Computed values

SrNi6Ga12 (R-3m) was studied in r2SCAN, where its average imaginary part of the interband relative permittivity (800–2500 nm) equals 56.